First-principles data

Within r²SCAN, BaSrZnWO6 in F-43m (remark: doubtful: it includes the strain energy of another functional's geometry) is found to have an alloy formation enthalpy from the Fm-3m parent compounds Ba2ZnWO6 and Sr2ZnWO6 of 6.608 meV atom⁻¹.